Computed values

Task: estimate the optB88-vdW//rev-vdW-DF2 result for an adlayer of atomic F on Ni-terminated δ-Ni2Si(100) (axes b < a < c) (1.05 nm² cell) (remark: not checked against measurements; the surface itself rearranges; at best metastable in rev-vdW-DF2; may be far too high, as forms that rebuild the surface were set aside).
Answer: adlayer formation energy per adsorbate at 13.4/nm², with gas-phase F2 as the reference state -3.29 eV

Task: estimate the r²SCAN+rVV10//rev-vdW-DF2 result for an adlayer of HfCp on Hf/N-terminated HfN(100) (1.03 nm² cell) (remark: not checked against measurements; the program warned about an electronic state; may be too high, as it was run without spin).
Answer: average formation energy per adsorbate at a coverage of 4.9 nm⁻², relative to bulk Hf and gas-phase CH4 and H2 5.08 eV

Q: What does r²SCAN+rVV10//rev-vdW-DF2 give for an adlayer of atomic Ti on Si/Ti-terminated C54-TiSi2(131) (axes a < b < c) (1.11 nm² cell) (remark: not checked against measurements; the surface itself rearranges; lies above a mixture of thinner and denser layers in rev-vdW-DF2; may include the slab's own magnetism)?
A: The average formation energy per adsorbate at a coverage of 3.6 nm⁻², relative to bulk Ti is 0.32 eV.

Q: What does rev-vdW-DF2 give for ruthenium (10-11) substrate carrying an adsorbed layer of atomic boron (0.93 nm² cell)?
A: The average formation energy per adsorbate at a coverage of 1.1 nm⁻², relative to gas-phase BH3 and H2 is -2.23 eV, the average formation energy per adsorbate at a coverage of 4.3 nm⁻², relative to gas-phase BH3 and H2 is -2.04 eV, the average formation energy per adsorbate at a coverage of 7.6 nm⁻², relative to gas-phase BH3 and H2 is -1.84 eV, the average formation energy per adsorbate at a coverage of 11.9 nm⁻², relative to gas-phase BH3 and H2 is -1.61 eV, the average formation energy per adsorbate at a coverage of 15.1 nm⁻², relative to gas-phase BH3 and H2 is -1.52 eV and the average formation energy per adsorbate at a coverage of 17.3 nm⁻², relative to gas-phase BH3 and H2 is -1.49 eV.

Task: estimate the optB88-vdW//rev-vdW-DF2 result for C5H5 adsorbed on Ni(111) (0.85 nm² cell) (remark: not checked against measurements; at best metastable in rev-vdW-DF2; a forced packing, past saturation).
Answer: average formation energy per adsorbate at a coverage of 4.7 nm⁻², relative to gas-phase CH4 and H2 5.52 eV

Q: What does r²SCAN+rVV10//rev-vdW-DF2 give for an adlayer of SiF on Ru/Si-terminated CsCl-type RuSi(110) (0.97 nm² cell) (remark: not checked against measurements; lies above a mixture of thinner and denser layers in rev-vdW-DF2)?
A: The ΔEf per adsorbate at θ = 6.2 nm⁻² (ref. HF(g), SiH4(g), H2(g)) is -1.76 eV.

Q: What does rev-vdW-DF2 give for an adlayer of CoCp on Co/Si-terminated CoSi(100) (1.17 nm² cell) (remark: not checked against measurements)?
A: The average formation energy per adsorbate at a coverage of 0.9 nm⁻², relative to bulk Co and gas-phase CH4 and H2 is 4.28 eV, the average formation energy per adsorbate at a coverage of 1.7 nm⁻², relative to bulk Co and gas-phase CH4 and H2 is 4.29 eV, the average formation energy per adsorbate at a coverage of 2.6 nm⁻², relative to bulk Co and gas-phase CH4 and H2 is 4.47 eV, the average formation energy per adsorbate at a coverage of 3.4 nm⁻², relative to bulk Co and gas-phase CH4 and H2 is 4.58 eV and the average formation energy per adsorbate at a coverage of 4.3 nm⁻², relative to bulk Co and gas-phase CH4 and H2 is 5.17 eV.

Task: estimate the optB88-vdW//rev-vdW-DF2 result for NH2(ads) on IrAl(110), mixed Al–Ir termination (1.02 nm² cell) (remark: not checked against measurements; lies above a mixture of thinner and denser layers in rev-vdW-DF2).
Answer: average formation energy per adsorbate at a coverage of 9.8 nm⁻², relative to gas-phase NH3 and H2 -0.26 eV